Calculated properties

Q: What does r2SCAN+rVV10 give for antipolar orthorhombic (Pbca) Hf0.5Zr0.5O2 with Be on 3.12% of the cation sites and compensating vacancies on 1.56% of the O sites (clamped to the polar phase's (001) plane at -2% biaxial strain, in its own lowest orientation, one quasi-random Zr16Hf15BeO63 cell)?
A: The effective coordination number (ECN) of O is 3.3 and the average first-shell bond length of O is 2.107 Å.

Task: estimate the r2SCAN+rVV10 result for t-Hf₀.₅Zr₀.₅O₂ (space group P42/nmc) with 3.12% Sr on cation sites, 1.56% compensating V_O and 1.56% uncompensated V_O, each per O site (zero external stress, random alloy modelled by one Zr₁₆Hf₁₅SrO₆₂ SQS) (remark: the tetragonal cell is distorted, and is tetragonal only on average).
Answer: effective coordination number (ECN) of O 3.4 and average first-shell bond length of O 2.146 Å

Task: estimate the r2SCAN+rVV10 result for tin-doped rocksalt Zn₀.₆₇Mg₀.₃₃O, dopant site fraction 4.17%, compensating cation-vacancy site fraction 4.17% (zero external stress, random alloy modelled by one Zn₂₈Mg₁₆Sn₂O₄₈ SQS).
Answer: effective coordination number (ECN) of O 5.7 and average first-shell bond length of O 2.114 Å

Q: What does r2SCAN+rVV10 give for monoclinic (P21/c) ZrO2 with Si on 3.12% of the cation sites and Sn on 3.12% of the cation sites (stress-free, one quasi-random Zr30SiSnO64 cell)?
A: The effective coordination number (ECN) of O is 3.2 and the average first-shell bond length of O is 2.108 Å.

Task: estimate the r2SCAN+rVV10 result for cubic rocksalt (B1) ZnO with sodium and scandium substituting 25% and 25% of the cations, respectively (zero external stress, random alloy modelled by one Zn₂₄Na₁₂Sc₁₂O₄₈ SQS).
Answer: effective coordination number (ECN) of O 5.5 and average first-shell bond length of O 2.158 Å

Q: What does r2SCAN+rVV10 give for zinc-blende-type ZnO alloyed with Na and In at cation fractions of 16.7% and 16.7%, respectively (zero external stress, random alloy modelled by one Zn₃₂Na₈In₈O₄₈ SQS)?
A: The effective coordination number (ECN) of O is 3.7 and the average first-shell bond length of O is 2.006 Å.

Task: estimate the r2SCAN+rVV10 result for aluminum-doped rocksalt Zn₀.₆₇Mg₀.₃₃O, dopant site fraction 12.5%, compensating cation-vacancy site fraction 6.25% (zero external stress, random alloy modelled by one Zn₂₃Mg₁₆Al₆O₄₈ SQS).
Answer: effective coordination number (ECN) of O 5.2 and average first-shell bond length of O 2.061 Å

Q: What does r2SCAN+rVV10 give for antipolar orthorhombic (Pbca) HfO₂ co-doped with 6.25 cat.% Y and 6.25 cat.% Nb (epitaxially strained to the (001) plane of the polar phase at +2% biaxial strain, in its own lowest-energy orientation, single Hf₂₈Y₂Nb₂O₆₄ SQS)?
A: The effective coordination number (ECN) of O is 3.4 and the average first-shell bond length of O is 2.144 Å.

Q: What does r2SCAN+rVV10 give for La,Si-codoped t-HfO₂ (P42/nmc) with 12.5% La and 6.25% Si on the cation sublattice and 3.12% of O sites vacant for charge compensation (zero external stress, random alloy modelled by one Hf₂₆La₄Si₂O₆₂ SQS) (remark: the tetragonal cell is distorted, and is tetragonal only on average)?
A: The effective coordination number (ECN) of O is 3.1 and the average first-shell bond length of O is 2.094 Å.

Task: estimate the r2SCAN+rVV10 result for Hf₀.₇₅Zr₀.₂₅O₂ (polar orthorhombic Pca2₁) doped with Ba on 6.25% of the cation sublattice and charge-balanced by vacancies on 3.12% of O sites (zero external stress, random alloy modelled by one Hf₂₃Zr₇Ba₂O₆₂ SQS).
Answer: effective coordination number (ECN) of O 3.2 and average first-shell bond length of O 2.129 Å

Task: estimate the r2SCAN+rVV10 result for Sc/V co-doped orthorhombic Pbcn HfO₂ with 9.38% Sc and 9.38% V on the cation sites (zero external stress, random alloy modelled by one Hf₂₆Sc₃V₃O₆₄ SQS).
Answer: effective coordination number (ECN) of O 2.7 and average first-shell bond length of O 2.034 Å

Q: What does r2SCAN+rVV10 give for antipolar orthorhombic (Pbca) Hf₀.₅Zr₀.₅O₂ doped with 6.25 cat.% Ba, charge-compensated by oxygen vacancies on 3.12% of the O sites (epitaxially strained to the (111) plane of the polar phase at -2% biaxial strain, in its own lowest-energy orientation, single Hf₁₅Zr₁₅Ba₂O₆₂ SQS)?
A: The effective coordination number (ECN) of O is 3.2 and the average first-shell bond length of O is 2.122 Å.